Computed values

Sr2AuSi [Amm2] was studied in r2SCAN meta-GGA, where its resistivity × MFP, worst axis equals 77.6 ×10⁻¹⁶ Ω m². Within r2SCAN+rVV10, ThCu2K2Te4 [C2/m] is found to have a volume per atom of 30 Å^3/atom.